Calculated properties

DFT-HSE06 gives a C DB backed by three Si atoms near the interface of SiO2 with the polar faces of 4H-SiC, interface model 3 (1.0 Å into the 4H-SiC from its (000-1) carbon-face interface with SiO2 (interface 2)) (remark: one site in one model) a total spin magnetisation in charge state -1 of 0.00 Bohr magnetons, a minimum bond length at the C atom (C–Si bond), charge state -1 of 1.782 angstrom and an IAO charge of the C atom, charge state -1 of -1.20 e. DFT-HSE06 predicts that freestanding 2H-MoS2 (monolayer, 2% biaxial tensile strain) with one adsorbed Au atom (remark: such sites, shapes and spins missed their lab check) has an overall spin moment when the charge is +1 of 0.0 Bohr magnetons, a dNN(Au–S), q = +1 of 2.25 angstrom, an out-of-plane height of Au above the monolayer's outer atomic plane in the +1 charge state of 2.19 angstrom, a Bader charge of the Au atom in charge state +1 of 0.35 e, an overall spin moment when the charge is 0 of 1 Bohr magnetons and a dNN(Au–S), q = 0 of 2.37 angstrom.